| Formula | Symmetry | Case | Method | Remark | Result |
|---|---|---|---|---|---|
| gaseous Ga(C5Me5)Me | - | name: methyl(pentamethylcyclopentadienyl)gallium | ωB97X-D3(BJ) | - | q_Hirshfeld(Ga) 0.25 e; Hirshfeld charge on the pentamethylcyclopentadienyl ligand -0.10 e; Hirshfeld charge of the methyl ligand -0.15 e; Hirshfeld spin population on the Ga atom 0.55; Hirshfeld spin population on the pentamethylcyclopentadienyl ligand 0.20; Hirshfeld spin population on CH₃ 0.26 |
| intermetallic RuGa | Pm-3m | slip by 1/2[1-11] on (110) | DFT (r2SCAN) | not checked against measurements; this method probably overstates the magnetism | theoretical shear strength from the maximum slope of the γ-surface slip path, with relaxation only perpendicular to the slip plane 10.33 GPa |
| Cl⁻ + Ni(OH)⁺ ion-pair channel of gas-phase NiCl(OH) under electron impact | - | - | B2GP-PLYP-D3(BJ)//ωB97X-D3(BJ) | not checked against measurements | thermochemical threshold E_th(0 K) 9.07 eV |
| clean Cu(111) surface | - | reaction Hacac → acac* + H* (by O-H scission; Hacac = acetylacetone (enol)), 0.88 nm² cell, gas at 10 Pa | transition-state theory on r²SCAN+rVV10 | this method missed its lab check on sticking probabilities | activation energy of the reaction from the adsorbed state, from the local Arrhenius slope at 250 °C 0.82 eV; log10 of the prefactor of the reaction from the adsorbed state in s⁻¹ at 250 °C 12.7; decadic logarithm of the rate coefficient in s⁻¹ for reaction out of the adsorbed state at 250 °C 4.8; base-10 logarithm of the reverse rate coefficient in s⁻¹ at 250 °C 2.6; log10 of the reaction probability at 250 °C -4.7 |
| pristine (010) facet of Pnma NiSi (smallest lattice constant b) | - | C atom (bonded to H and 2 C, and to Si of the surface; one of 3 alike) of intact adsorbed benzene, coverage 0.89 per nm² | r²SCAN ΔSCF on r²SCAN+rVV10 geometries | not checked against measurements; the thin slab distorts; the surface is metastable, as it has a lower form | core-level C 1s binding-energy shift (relative to C bonded to H and 2 C in gaseous C6H6, after adding the adsorbate-free surface's work function) -1.02 eV; initial-state part of the C 1s shift (relative to C bonded to H and 2 C in gaseous C6H6, after adding the adsorbate-free surface's work function) 1.52 eV; final-state (screening) part of the C 1s shift (relative to C bonded to H and 2 C in gaseous C6H6, after adding the adsorbate-free surface's work function) -2.54 eV |
| Cl* on Mo(110) with 8.9 pre-adsorbed Cl* per nm² | - | 1.12 nm² cell | optB88-vdW//rev-vdW-DF2 | the same calculation in rev-vdW-DF2 missed its lab check on clean surfaces | binding energy to the surface (negative if bound) -2.79 eV; weakening of adsorption relative to the clean surface (positive if weaker) 1.59 eV |
| W | Pm-3n | F migration by the interstitial mechanism | RPBE + harmonic transition-state theory on rescaled r²SCAN geometries and vibrations | not checked against measurements | log₁₀ D (D in m²/s) at 100 °C -13.6; log₁₀ D (D in m²/s) at 400 °C -10.5; log₁₀ D (D in m²/s) at 800 °C -9.1; apparent activation energy of the diffusion coefficient at 400 °C 0.50 eV; common logarithm of the diffusion frequency factor D₀ in m²/s at 400 °C -6.7 |
| β-Si3N4(0001) with surface densities of 6.0 nm⁻² for NH2 and 6.0 nm⁻² for NH | - | gain peak (mostly the N-H stretch of hydrogen-bonded NH2 bonded to two Si; the higher in wavenumber of 2 such) in the infrared difference spectrum (after less before, reacting groups only, field normal to the surface, 20 cm-1 line width) of the step N-MoF5* + N2H4 → N-MoF4(NHNH2)* + HF (earlier: MoF6 binds at N-H and loses F as HF; one surface proton had also moved), 1.5 nm² cell | r²SCAN+rVV10 | not checked against measurements; the product may have lower forms | IR band strength gained per cell, quoted for a single line with the same peak height 28 km/mol |
| dried a-SiO2 substrate with strained Si exposed at the surface and free OH at 1.4 groups/nm² | - | reaction MoO2Cl2 → MoO2Cl2* (in which the surface's O-Si bond parts) at a full inhibitor layer of butanethiol (bound by BuSH → C4H9S* + H*; 0.7 per nm²), 1.45 nm² cell | rev-vdW-DF2//r²SCAN+rVV10 | not checked against measurements; one patch of a glass that a learned potential made; the slab has a lower form | energy change of reaction from isolated reactants to adsorbed products -1.28 eV |
| a-Al2O3 with an OH site density of 7.2 sites/nm² | - | inhibitor layer of acetic acid (bound by AcOH + OH* → C2H3O2* + H2O), 1.11 nm² cell | optB88-vdW//r²SCAN+rVV10 | r2SCAN+rVV10 missed its lab check on layers' densities and losses; one patch of a glass that a learned potential made; the slab has a lower form | ΔE_rxn per added molecule, 0 → 0.9 nm⁻² -0.74 eV; ΔE_rxn per added molecule, 0.9 → 1.8 nm⁻² -0.76 eV; ΔE_rxn per added molecule, 1.8 → 2.7 nm⁻² -0.94 eV; ΔE_rxn per added molecule, 2.7 → 3.6 nm⁻² -0.27 eV; ΔE_rxn per added molecule, 3.6 → 4.5 nm⁻² 0.39 eV |
| one W atom on free-standing single-layer 1H-MoS2 with 3 vacant S columns around one ring | - | - | rev-vdW-DF2 on r²SCAN+rVV10 geometries | not checked against measurements; may not be converged; leaving the opening costs more | activation energy for penetration of the sheet from the site where it lands 2.10 eV |
| F on O's site in amorphous In-Ga oxide (In:Ga = 2:1) | - | charge -1, as a fluoride ion, with two electrons trapped near it, with F bonded to Ga at 2.00 Å, In at 2.18 Å, In at 2.22 Å | DFT (r2SCAN) | a learned potential made the glass; in a larger cell the conduction band may take its electrons | highest defect-mode frequency in the harmonic, fixed-host approximation 355 cm-1; q_Bader of that F -0.80 e |
| gas-phase reaction Hf(MeCp)(NEt2)3 → Hf(MeCp)(NEt2)2 + NEt2 | - | - | r²SCAN-D4//PBE0-D3(BJ) | not checked against measurements | ΔH_diss(298 K) of the bond 341.1 kJ mol⁻¹ |
| Mn substituting for Al at the Σ5 (310)[001] symmetric tilt grain boundary in CsCl-type NiAl | - | 3.86 solute atoms per nm² | PBEsol + Landauer transport | the same calculation in r2SCAN missed its lab check on pure metals' clean boundaries; what a magnetic solute adds depends strongly on the functional; may not be converged | spin-resolved specific resistance (spin up) 1.14 fΩ m²; AR_↓ 1.55 fΩ m² |
| *CH3CCH2 → *CH3CCH + *H on C54-TiSi2(111) (Si-terminated) | - | - | rev-vdW-DF2 | - | C–H distance in the transition state, breaking bond 1.50 Å; ν_imag of the transition state (magnitude, slab frozen) 725 cm-1; Bader charge on the adsorbate in the transition state (net) -1.80 e; change in forward activation energy on including zero-point energy -0.14 eV |
| rocksalt MgO | - | lithium in an interstitial position (Li_{i}), charge +1, no free-carrier scattering, 1e20 defects/cm³ | r²SCAN + T-matrix and Boltzmann transport | this method missed its lab check on dopants that give free carriers; the defect's scattering is probably a little low | mode-averaged phonon-defect scattering rate at ν = 2 THz 2.8 ns⁻¹; mode-averaged phonon-defect scattering rate at ν = 3 THz 16 ns⁻¹; mode-averaged phonon-defect scattering rate at ν = 4 THz 50 ns⁻¹; mode-averaged phonon-defect scattering rate at ν = 6 THz 110 ns⁻¹; mode-averaged phonon-defect scattering rate at ν = 8 THz 140 ns⁻¹; mode-averaged phonon-defect scattering rate at ν = 12 THz 190 ns⁻¹ |